* Mo1 Re1 S4 [P-3m1, #164], at 0.5 GPa: rev-vdW-DF2 average DOS within approximately ±0.4 eV of the Fermi level 0.557 states/eV per atom
* Cu4 Ni1 Pd1 Zn6 [I4/mmm, #139]: AM05 average DOS within approximately ±0.4 eV of the Fermi level 0.328 states/eV per atom
* In2Sn3S3Te3 [R3m]: LDA average DOS within approximately ±0.4 eV of the Fermi level 0.279 states/eV per atom
* LaY2O4 [Cmcm], -0.75% biaxial strain in the (001) plane: PBEsol (remark: doubtful: the average over energy may be far from the value at the Fermi level itself, and can even change the other way) average DOS within approximately ±0.4 eV of the Fermi level 0.229 states/eV per atom
* tantalum(IV) selenide [P-6m2, #187]: HSE06+D3(BJ) average DOS within approximately ±0.4 eV of the Fermi level 0.509 states/eV per atom
* FePt2 [I41/amd], spins ferromagnetic: r2SCAN average DOS within approximately ±0.4 eV of the Fermi level 0.642 states/eV per atom, near-E_F spin polarization -37.47 %, maximum atom-resolved spin moment 3.415 Bohr magnetons
* S2 Sc3 Te1 [P-3m1, #164]: r²SCAN+D3(BJ) average DOS within approximately ±0.4 eV of the Fermi level 0.567 states/eV per atom
* Cr3 N6 Nb1 Ti2 [P3m1, #156]: r2SCAN average DOS within approximately ±0.4 eV of the Fermi level 0.265 states/eV per atom, near-E_F spin polarization -23.58 %, maximum atom-resolved spin moment 2.361 Bohr magnetons
* S4 Se4 V1 W3 [Imm2, #44]: rVV10 average DOS within approximately ±0.4 eV of the Fermi level 0.326 states/eV per atom
* Fe2 Ga2 O5 [P-3m1, #164], spins ferromagnetic: LDA average DOS within approximately ±0.4 eV of the Fermi level 0.449 states/eV per atom, near-E_F spin polarization -77.99 %, maximum atom-resolved spin moment 3.613 Bohr magnetons
* C4N5O3 [P-1], at 4.5 GPa: vdW-DF3-opt2 average DOS within approximately ±0.4 eV of the Fermi level 0.185 states/eV per atom
* C1 N2 O3 Ti12 [Cmm2, #35], at 2.5 GPa: r²SCAN+rVV10 average DOS within approximately ±0.4 eV of the Fermi level 0.503 states/eV per atom